{"formula": "amorphous HfO2 with 6.7 OH per nm²", "case": "reaction O-H* + O-Hf(NEtMe)3* → (O)2Hf(NEtMe)2* + HNEtMe (later ligand exchange; following O-H* + Hf(NEtMe)4 → O-Hf(NEtMe)3* + HNEtMe; the grafted Hf is bonded to two O and one OH of the surface), 1.19 nm² cell", "xc": "HSE06-D3(BJ)//r2SCAN+rVV10", "remark": "r2SCAN+rVV10 missed its lab check on barriers; one patch of a glass that a learned potential made; other bonds change too", "Ea,overall incl. desorption (largest energy increase from any state to a later one) [eV]": 1.12}
{"formula": "Nb(110) + 4.9 Cl nm⁻² (terrace)", "case": "etch step *NbOCl + *Cl → NbOCl2(g) (the Nb is an adatom, and takes Cl from the terrace), 1.23 nm² surface cell", "xc": "RPBE//r2SCAN+rVV10", "remark": "not checked against measurements; the open-shell product is less sure; the saddle may be that of another motion", "Ea,overall (largest rise from any state to a later one, incl. desorption) [eV]": 2.75}
{"formula": "O out-diffusion at the Ni/Si-terminated NiSi(111) surface", "case": "axes b < a < c, the most weakly bound atom of an adsorbed layer of 10.4 O atoms/nm² (8 per cell), with the others left on the surface, from its most stable site up to 2.15 Å deep to that on the surface", "xc": "RPBE on rescaled rev-vdW-DF2 geometries", "remark": "not checked against measurements; the layer reconstructs the surface, and other reconstructions may be lower; metastable, as a structure with another adatom moved lies lower; the saddle leads to a state with another adatom moved", "effective barrier for the overall process, ZPE not included [eV]": 0.58}
{"formula": "amorphous SiO2 with 4.1 OH per nm²", "case": "etch step (*O)Si(OH)3 + H2O(g) → *OH + Si(OH)4(g) (H2O breaking the last Si-O back bond; once the site has reacted with 2 H2O), at the Si that starts bonded to O at 1.61, O at 1.61, O at 1.63 and O at 1.65 Å, whose 1.63 Å bond breaks, 1.45 nm² cell", "xc": "HSE06-D3(BJ)//r2SCAN+rVV10 with a CCSD(T) cluster correction", "remark": "r2SCAN+rVV10 missed its lab check on barriers; a better way to the gas may need less; one patch of a glass that a learned potential made; one site of one small amorphous model; the surface is metastable, as it has a lower form", "effective activation energy Ea,eff (largest rise from any state to any subsequent state, desorption included) [eV]": 1.78}